Task: estimate the r²SCAN result for LuAlF6 in R-3.
Answer: ρ 4.64 g/cm³, energy relative to competing phases 29 meV/atom and E_coh 5.75 eV atom⁻¹